First-principles data

compound  space group  functional  formation energy [eV atom⁻¹]
hexagonal Hf3Zr3RhIn2  No. 189  r²SCAN  -0.4